## Ir (space group Fm-3m), unsupported 0.77-nm-thick nanosheet with (100) faces, made, 4 layers of atoms, upper face decorated with ordered hydrogen adatoms (6.7 nm⁻²), J ∥ [011], T = 300 K
PBEsol + non-self-consistent spin-orbit coupling on rescaled r²SCAN geometries results
remark: not checked against measurements
ballistic conductance per unit width at E − E_F = -0.2 eV: 13.6 G₀/nm
ballistic conductance per unit width at E − E_F = -0.1 eV: 14.6 G₀/nm
ballistic conductance per unit width at E − E_F = +0.1 eV: 13.8 G₀/nm
ballistic conductance per unit width at E − E_F = +0.2 eV: 13.1 G₀/nm

## dissociative electron ionisation of isolated Ru(NH3) (products: Ru, NH3⁺, 2 e⁻)
CCSD(T)//ωB97X-D3(BJ) results
remark: not checked against measurements; a ground state's spin is unsure; an atom's spin-orbit lowering may be too small
thermochemical threshold at 0 K: 10.53 eV

## gas-phase ligand exchange between MoBr4 and AlH(CH3)2 to form MoHBr3 and Al(CH3)2Br
PBE0-D3(BJ)//ωB97X-D3(BJ) results
remark: not checked against measurements
enthalpy of reaction at 298 K: -51.2 kJ mol⁻¹

## dimerized Si(100)-(2×1) with one terminal Si-Cl bond per dimer atom, etch step (*Si)2SiCl2 + H2O(g) → (*Si)SiCl2(OH) + *SiH (H2O breaking the Si-Si back bond; once the site has reacted with 1 Cl2), 1.18 nm² surface cell
r²SCAN+rVV10 results
remark: includes the strain of a crowded layer; so low a frequency is only rough
lower bound on the magnitude of the TS imaginary frequency: 77 cm-1

## Si0.5Ge0.5(100)-(2×1), with one Cl on each dimer atom, etch step (*Ge)GeCl3 + Cl(g) → *Ge• + GeCl4(g) (Cl• breaking the last Ge-Ge back bond; once the site has reacted with 2 Cl2), at a site where one Ge atom starts bonded to Cl at 2.17, Cl at 2.17, Cl at 2.18, Ge at 2.57 Å, 1.22 nm² cell
RPBE//r²SCAN+rVV10 results
remark: not checked against measurements; includes the strain of a crowded layer; one random arrangement of the alloy; without the halogen atom's spin-orbit coupling
adsorption energy of the reactant in the initial state, negative when bound: -0.14 eV
reaction energy ΔE = E(separated products) − E(separated reactants): -4.83 eV
reaction energy from the separated reactants to the adsorbed products, before desorption: -4.61 eV

## α-cristobalite SiO2(101) with 4.9 single silanols per nm², band of the Si-O stretch of OH bonded to Si (mixed with the bend of OH bonded to Si; motion of the slab's own bonds; 4 modes per cell) at the reacting site before the step O-H* + Hf(NEtMe)4 → O-Hf(NEtMe)3* + HNEtMe, 1.6 nm² cell
r²SCAN+rVV10 results
remark: such values missed their lab check in r2SCAN+rVV10
harmonic frequency ω of the band's lowest-frequency mode: 891 cm-1
maximum harmonic wavenumber among the band's modes: 952 cm-1

## CH2CHCH adsorbate on the silicon-terminated (111) face of CoSi2 already covered by 16.1 additional silicon atoms per square nanometer, surface cell area 1.12 nm²
rev-vdW-DF2 results
closest C(ads)–Si(surf) contact: 1.88 angstrom
maximum C–H bond distance in the adsorbate: 1.11 angstrom
maximum C-C bond length within the adsorbate: 1.51 angstrom

## amorphous InGaZnO4 (cooled at 270 K/ps), H atom (neighbours Zn at 1.70 Å (which has 3 O), In at 1.78 Å (4 O); nearest O at 2.50 and 2.57 Å) at interstitial H (charge -1; as H on metal; nearest metals Zn at 1.7 Å, In at 1.8 Å, Ga at 2.5 Å, Zn at 3.3 Å and Zn at 3.3 Å)
DFT (r2SCAN) results
remark: such values missed their lab check, which had only other elements; a learned potential made the glass; usually not the lowest form at this charge
electric quadrupole coupling constant C_Q of the ²H nucleus: 0.080 MHz
η (EFG): 0.15

## Al(N(CH3)2)3 adsorbed on Al/Rh-terminated RhAl(110) precovered with 12.4 F per nm², surface cell area 1.77 nm²
optB88-vdW//rev-vdW-DF2 results
remark: the same calculation in rev-vdW-DF2 missed its lab check on clean surfaces; the surface itself rearranges; the layer rearranges into a higher form than its reference, and a lower one may exist; an adsorbed state may be short-lived; the layer has a lower arrangement that the search missed; may include a further rebuilding of the surface; it binds differently on the clean surface
E_ads − E_ads(clean surface), positive if weaker: -0.49 eV

## surface reaction N2H4(ads) → 2 NH2(ads) on Mo(110) with 2.3 preadsorbed Cp ligands per nm², surface cell area 1.75 nm²
harmonic transition-state theory on rev-vdW-DF2 results
remark: this method missed its lab check on clean surfaces' barriers; any barrier to entering the layer is left out
common logarithm of the reaction probability per surface collision from the gas phase at 300 °C, layer blocking not included: 0.0

## the gas-phase dissociative electron attachment e⁻ + Ti(O)H2 → Ti(O)H⁻ + H
r²SCAN-D4//ωB97X-D3(BJ) results
remark: not checked against measurements
thermochemical threshold at 0 K: 1.45 eV

## the aqueous cleavage of the Si-Si bond of SiF2-Si on an edge of a ten-atom cage cut from silicon and capped with H, as on a (100) face (a cluster model of silicon) by HF, 3 further explicit waters, etchant at 1 mol/L, associative path
ωB97M-V/C-PCM//B3LYP-D4 results
remark: this method missed its lab check; in ωB97M-V/SMD it lies below a neighboring minimum, so is no barrier from that side
Gibbs energy of activation for TS1 measured from the separated reactants (Si-F formation and H transfer, 25 °C): 39.2 kJ mol⁻¹

## ionizing electron–Sn(SiH3)2 collision in the gas phase that yields the Sn(SiH3) cation, a neutral SiH3 fragment and 2 free electrons
PBE0-D3(BJ)//ωB97X-D3(BJ) results
remark: not checked against measurements
thermochemical threshold at 0 K: 9.36 eV

## F out-diffusion at Si-terminated Mo3Si(110), from the preferred subsurface site in the top 2.15 Å to the preferred adsorption site, at 1.5 F atoms per nm²
RPBE on rescaled rev-vdW-DF2 geometries results
remark: not checked against measurements; the saddle leads to a state with a displaced host atom
energy barrier for the entire pathway, neglecting zero-point vibrational energy: 0.10 eV

## amorphous HfO2 film surface with an areal OH density of 6.7/nm², reaction C3H9OSi* + H2O → C3H10OSi + OH* at a full inhibitor layer of methoxytrimethylsilane (bound by SiMe3(OMe) + H* → SiC3H9* + CH4O; 2.5 per nm²), in-plane cell area 1.19 nm², pressure of the gas 10 Pa
transition-state theory on rev-vdW-DF2//r²SCAN+rVV10 results
remark: r2SCAN+rVV10 missed its lab check on layers' densities and losses; one patch of a glass that a learned potential made
base-10 logarithm of the per-site net rate in s⁻¹ at 150 °C, assuming no competing reactions: -0.9
base-10 logarithm of the per-site net rate in s⁻¹ at 250 °C, assuming no competing reactions: -0.7
base-10 logarithm of the per-site net rate in s⁻¹ at 350 °C, assuming no competing reactions: -0.5
base-10 logarithm of the per-site net rate in s⁻¹ at 450 °C, assuming no competing reactions: -0.4

## gaseous NiF, name: nickel monofluoride
CCSD(T)//ωB97X-D3(BJ) results
remark: not checked against measurements; a ground state's spin is unsure; an electronic state is unsure
adiabatic electron affinity: 1.41 eV

## C54 TiSi2(001) with 3.8 Cl atoms per nm², deposited at random and annealed, mean of 2 samples, 157 Å² surface cell, with a the shortest axis and c the longest
r²SCAN + Boltzmann transport results
remark: this method missed its lab check on pure metals; the bare face reconstructs in this cell; the samples are probably one ordered structure
non-specularity 1 − p of electron scattering (0 if specular): 0.328
excess resistivity × film thickness per surface, thick-film limit, mean over current directions: 5.39 μΩ cm nm
thickness-normalized surface resistivity contribution, Δρ·t per surface, thick film, [100] current direction: 5.03 μΩ cm nm
thickness-normalized surface resistivity contribution, Δρ·t per surface, thick film, [010] current direction: 5.76 μΩ cm nm

## cubic BAs (space group F-43m), Ru_B, defect charge of +1
PBEsol (partly with r²SCAN force constants) + T-matrix results
remark: not checked against measurements; from a small supercell, whose images affect the defect strongly
resonant frequency of phonon–defect scattering: 2.8 THz

## Sb substituting on the Si site at the (211) twin interface in C11b-type MoSi2, 1 solute atom per 0.85 nm²
RPBE results
remark: not checked against measurements
energy of the solute at its most stable segregation site minus that on a substitutional site in bulk MoSi2: -1.09 eV

## F⁻-induced Si–N bond scission in Si(NH2)2F-NHSiH3 (a cluster representing silicon nitride) in water, explicit solvation by 2 further H2O, 1 mol/L etchant, second pathway other than the lowest identified, proceeding associatively
ωB97M-V/SMD//B3LYP-D4 results
remark: this method missed its lab check; ωB97M-V's Si-N barriers are far below those from measured etch rates
maximum Gibbs energy rise from the reactants or any minimum to a later transition state at 25 °C: 74.0 kJ mol⁻¹

## SiBCN (amorphous, 8 at% H, model formula Si28B24N54C8H10), reaction B-N + H2O → B-OH + H-N of one molecule with one B-N bond, attack on B bonded to 2 N and 1 C at one representative 1.49 Å bond, displacing N bonded to 1 B and 2 Si at 104° and 129° to the breaking bond
r²SCAN+rVV10 results
remark: this method missed its lab check on reaction energies; the glass is a bond-switching model; this glass's gap and easiest reactions may be those of defects
Gibbs free energy of reaction at 25 °C with each gas at 1 bar: -0.22 eV
Gibbs free energy of reaction at 400 °C with each gas at 1 bar: 0.41 eV
Gibbs free energy of reaction at 900 °C with each gas at 1 bar: 1.20 eV

## amorphous-phase In2O3, O atom (bonded to 4 In at 2.10 to 2.23 Å), no defects, quench #3
DFT (r2SCAN) results
remark: such values missed their lab check; a learned potential made the glass
electric quadrupole coupling constant C_Q of the O-17 nucleus: 2.49 MHz
η (EFG): 0.44

## SiGe (F-43m) at 6.25% Ga occupancy of the Ge site (1.5×10²¹ Ga atoms per cm³), ordered-alloy model without spin-orbit coupling, periodic arrangement of neutral dopant atoms, undoped bulk r2SCAN cell dimensions
DFT (r2SCAN) results
remark: not checked against measurements
Fermi level depth below the valence band maximum (undoped host, rigid-band approximation, same hole concentration): 0.451 eV
rigid-band density of states at the Fermi level of the undoped host at the same hole concentration: 5.5e+21 per eV per cm³

## Cu (111), bare, reaction [C6H4N3]* + HfCp(NMe2)3 → NMe2* + [C6H4N3]Hf(C5H5)(NMe2)2* (HfCp(NMe2)3 = (cyclopentadienyl)tris(dimethylamido)hafnium) at a full inhibitor layer of benzotriazole (bound by benzotriazole → C6H4N3* + ½ H2; 4.7 per nm²), in-plane cell area 1.48 nm², pressure of the gas 10 Pa
transition-state theory on optB88-vdW//r²SCAN+rVV10 results
remark: not checked against measurements; a structure isn't fully relaxed; a surface atom is drawn up, over an unknown barrier; from a constrained structure, not a true saddle; with estimated vibrations
log10 of the rate constant from the adsorbed state in s⁻¹ at 250 °C: -54.2

## reaction Ru(dmbd)(CO)3(g) + 10 N2O(g) → Ru(s) + 4 CO2(g) + 5 CO(g) + 5 H2(g) + 10 N2(g), dmbd: 2,3-dimethylbutadiene
RPBE//rev-vdW-DF2 results
remark: this method missed its lab check, putting depositions too far uphill
electronic energy of reaction: -18.08 eV
ΔG_rxn (200 °C, each gas at 1 bar): -28.42 eV
ΔG_rxn (300 °C, each gas at 1 bar): -30.24 eV
ΔG_rxn (400 °C, each gas at 1 bar): -32.07 eV

## polar o-HfO2 co-doped on the cation sublattice with Al (12.5%) and Ta (12.5%), zero stress, one Hf24Al4Ta4O64 special quasirandom structure (SQS)
HSE06 on r²SCAN+rVV10 geometries results
remark: not checked against measurements
computed bandgap (counting any defect levels): 5.31 eV

## amorphous In-Ga-Zn oxide (In:Ga:Zn = 3:1:2), Zn atom (bonded to 4 O at 1.92 to 2.00 Å), defect-free, quenched sample 4
DFT (r2SCAN) results
remark: such values missed their lab check; a learned potential made the glass
⁶⁷Zn quadrupolar coupling constant C_Q: 12.9 MHz
η (EFG): 0.14

## Hf-substituted perovskite SrTiO3 (1 Hf on Ti sites per 4 formula units), (110)-oriented film under +2% biaxial strain, space group P1, pseudocubic setting with a ≤ b
PBEsol on r²SCAN+rVV10 geometries results
remark: not checked against measurements; for one orientation of the dopants
mean Ti Born charge Z* parallel to a: 6.44 e
⟨Z*_bb⟩ of Ti: 6.40 e
⟨Z*_cc⟩ of Ti: 5.92 e
mean O Born charge Z* parallel to a: -2.98 e
⟨Z*_bb⟩ of O: -2.97 e
⟨Z*_cc⟩ of O: -2.88 e

## dipolar dissociation (DD) channel e⁻ + HCOOH → [OH]⁻ + [HCO]⁺ + e⁻ (gas phase), parent molecule: formic acid
r²SCAN-D4//ωB97X-D3(BJ) results
remark: not checked against measurements
thermochemical threshold at 0 K: 11.37 eV

## an isolated pair of neutral Mo and In atoms, lowest electronic state found
scalar-relativistic r²SCAN results
E(HOMO) at a distance of 1.4 Å: -4.01 eV
E(HOMO) at a distance of 1.5 Å: -4.52 eV
E(HOMO) at a distance of 1.6 Å: -4.40 eV
E(HOMO) at a distance of 1.8 Å: -4.03 eV
E(HOMO) at a distance of 2 Å: -4.12 eV
E(HOMO) at a distance of 2.2 Å: -3.78 eV

## C dangling bond (backed by three C, a C on a Si site of the top layer) with added F near the interface of SiO2 on the polar faces of 4H-SiC (model 4), 4H-SiC(0001) Si-face/SiO2, interface no. 1, 1.1 Å on the semiconductor side
hybrid DFT (HSE06) results
remark: one site in one model; the site was built around H, so may be tight; a lower structure may be missing; not checked against measurements
E_b(F) at constant q = 0 (vs. free F atom, E_b > 0 means bound): 4.41 eV
F binding energy E_b (vs. free atom, positive = bound, E_F at the 4H-SiC VBM): 2.93 eV
energy released on binding a free F atom with the Fermi level in the middle of the 4H-SiC band gap: 4.41 eV
F binding energy E_b (free-atom reference, positive if bound, E_F at the 4H-SiC CBM): 4.41 eV

## gaseous HfCpH3⁻, doublet, anion of: (cyclopentadienyl)trihydridohafnium
ωB97X-D3(BJ) results
minimum bond angle θ(H–Hf–H): 102 degrees
widest H–Hf–H angle: 103 degrees